Simulation summary

crystal  symmetry  theory  result
ordered Ge0.5Si0.5O2  I-4, no. 82  HSE06  calculated least direct gap 6.83 eV; calculated band gap with spin-orbit coupling 6.78 eV; density 2.91 g/cm³; energy above competing phases 15 meV/atom
KNaGa2BiSb7  Pmn2_1, no. 31  HSE06  calculated least direct gap 0.69 eV